We ran the relaxation of a second structure type (r2SCAN) on tetragonal LiZrGa (space group #129) and found that its computed half-Heusler KS band gap Eg^KS is 0.00 eV.
We ran the relaxation of a second structure type (r2SCAN+rVV10) on tetragonal NaCdAs (space group #129) and found that its computed half-Heusler KS band gap Eg^KS is 0.00 eV.